First-principles data

3-atom cobalt cluster supported on α-cristobalite SiO2(101) with Si-H groups at a coverage of 4.9 nm⁻², lowest-lying isomer found, unreacted with the support by r2SCAN+rVV10 (remark: this method missed its lab check; rests on an intact structure that is metastable against reacting with the surface; the flat form may be barely stable, or a saddle; the reference is hcp Co, though this method puts fcc lower) => E_form per atom (vs. bulk metal) 2.85 eV